Calculated properties

compound, case, theory, remark, position of the band's lowest-lying mode in the harmonic approximation [cm⁻¹], ω_harm (highest mode of the band) [cm⁻¹]
α-cristobalite SiO2(101) with a single-silanol density of 4.9 nm⁻², "band of the bend of OH bonded to Si (mixed with the Si-O stretch of OH bonded to Si; motion of the slab's own bonds; the higher in wavenumber of 2 such; 2 modes per cell) at the reacting site before the step O-SiMe3* + HfCl4 → O-HfCl3* + SiMe3Cl (earlier: SiMe3(NMe2) binds at O-H and loses NMe2 as HNMe2), 1.6 nm² per periodic cell", r2SCAN+rVV10, such values missed their lab check in r2SCAN+rVV10, 964, 984
β-Si3N4(10-10) with 4.5 NH2 and 4.5 NH per nm², "band of the Hf-Cl stretch of Cl bonded to Hf (mixed with the wag of NH2 bonded to Si; the higher in wavenumber of 2 such; 2 modes per cell) at the reacting site after the step N-H* + HfCl4 → N-HfCl3* + HCl, 1.3 nm² cell", r2SCAN+rVV10, "such values missed their lab check in r2SCAN+rVV10; the product may have lower forms; less sure, as it couples to atoms that were held", 376, 384